First-principles data

r2SCAN+rVV10 run on hydroxylated (101) face of α-cristobalite SiO2 with 4.9 OH nm⁻² present as single silanols, band of the O-H stretch of hydrogen-bonded OH bonded to Si (the higher in wavenumber of 2 such; one mode per cell) at the reacting site after the step O-H* + SiMe3(OMe) → O-SiMe2(OMe)* + CH4, cell area 1.6 nm² (remark: such values missed their lab check in r2SCAN+rVV10; the product may have lower forms) finished: harmonic wavenumber = 3559 cm-1, harmonic wavenumber with D in place of H = 2595 cm-1
HSE06 at r2SCAN's lattice run on zinc(II) selenide, zinc-site indium paired with the hydrogen interstitial, charge 0, C3v symmetry, local vibrational mode: the 2nd highest of 2, a bend or wag of H across its bond to In, 2-fold degenerate finished: harmonic wavenumber (64-site cell, one k-point) = 695 cm-1
r2SCAN+rVV10 run on β-Si3N4(0001) with 6.0 OH and 6.0 NH per nm², gain peak (mostly the umbrella of CH3 bonded to Si) in the infrared difference spectrum (after less before, reacting groups only, field normal to the surface, 20 cm-1 line width) of the step O-H* + SiMe3(NMe2) → O-SiMe3* + HNMe2, 1.5 nm² cell (remark: such values missed their lab check in r2SCAN+rVV10; the product may have lower forms) finished: harmonic wavenumber = 1283 cm-1
r²SCAN run on monoclinic ZrO2 (P21/c), Si on Zr's site next to Sr on Zr's site, charge -2, C1 symmetry, local vibrational mode: the 3rd highest of 3, mainly a stretch of O-Si (remark: its lab check passed, but had no case like this; the structure may be metastable in r2SCAN) finished: harmonic wavenumber = 864 cm-1, harmonic wavenumber (³⁰Si in place of ²⁸Si at the defect's Si) = 859 cm-1, harmonic wavenumber (¹⁸O in place of ¹⁶O at an O 1.66 Å from the defect's Si) = 834 cm-1